Computed values

With DFT-HSE06, we obtain for Nb₂Cu intermetallic (space group Fmmm) a computed electronic band gap of 0.00 eV.
Calculations on Ba4Ge2SeS7 (space group P1) (on the lattice of Ba4Si2SeS7) with DFT-PBEsol yield a computed electronic band gap of 1.91 eV.
With WC, we obtain for Sc₂RuNi intermetallic (space group P4/mmm) a computed electronic band gap of 0.00 eV.
With DFT-r2SCAN, we obtain for sodium cesium niobium oxide (Na₂CsNbO₄) (space group I4̄2m) a computed electronic band gap of 4.52 eV.